{"compound": "C on Si's site near the interface of nitrided SiO2 on the polar faces of 4H-SiC", "system": "0.7 Å into the 4H-SiC from interface 1, the Si face, (0001), of 4H-SiC against nitrided SiO2, at a site bonded to 3 C + 1 N", "method": "HISS", "remark": "one site in one model; the same calculation in HSE06 missed its lab check", "effective correlation energy U (charge +1) [eV]": 1.24, "effective correlation energy U (charge 0) [eV]": 2.72, "effective correlation energy U (charge -1) [eV]": 0.11}